CaAl4 (space group I4/mmm), vacancy-mediated Al self-diffusion jump, hop from Wyckoff site 4d to 4e on the Al sublattice, length 2.65 Å, fractional displacement (0, 0.5, 0.14) by GGA-PBEsol (remark: not checked against measurements) → migration barrier 0.11 eV, reverse barrier height Eb(reverse) 0.00 eV
Al (space group Fm-3m), jump of one solute Mo atom into a neighboring Al vacancy, 2.83 Å jump with fractional vector 0, 0.5, 0.5 by GGA-PBEsol (remark: not checked against measurements) → migration barrier 1.98 eV
Ru (space group P6_3/mmc), exchange of a solute Ga atom with a neighboring Ru vacancy, jump vector (0.33, 0.67, 0.5) in fractional coordinates, jump length 2.64 Å by r²SCAN (remark: not checked against measurements) → migration barrier 0.73 eV
Ru2Si (space group Pnma), vacancy-mediated Ru self-diffusion jump, 2.73 Å hop, Δr = (0.15, 0, -0.35) in fractional coordinates, Ru 4c site (NN Si, 2.45 Å) → Ru 4c site (NN Si, 2.44 Å) by RPBE (remark: not checked against measurements) → migration barrier 1.99 eV, reverse barrier height Eb(reverse) 1.81 eV